DFT results

When Ag2Au2SnPbO4 in No. 5 is calculated with LAK, the mean electron mass is 0.45 m_e.

We ran mTASK on NaAcPb2Se4 in No. 139 and found that its mean electron mass is 0.19 m_e.